We ran MACE-MPA-0 (machine-learned potential) on CoFe3Mn6Ge6 in P312 and found that its vt (polycrystal) is 2.747 km/s and its elastic Debye temperature θD is 384.5 K.